Simulation summary

Crystal & Symmetry & System & Theory & Calculated E_g^dir [eV] \\
\hline
Hg2Zn4TeSSe4 & C2, no. 5 & [100], [010] shear strain component = +3.6% & LMBJ & 1.496 \\
ordered Sc0.6Al0.4N & R-3m, no. 166 & biaxially strained by +2% in the (0001) plane & SCAN0 & 3.962 \\
Ga3AlPSb3 & Cm, no. 8 & biaxially strained by -2% in the (010) plane & B1WC & 0.761 \\
KCuH2 & C2/m, no. 12 & - & M06 & 3.561 \\
Cs3KAu2AsP & Pm & +2% biaxial strain in the (001) plane, other dimensions held & DFT (PBEsol) & 0.849 \\
barium orthogermanate & Fddd, no. 70 & - & r2SCANh & 5.196 \\
CdIn4As4S & R3m, no. 160 & - & HLE16 & 0.212 \\
Ti2N2O & I4/mmm, no. 139 & - & DFT (r2SCAN) & 1.403 \\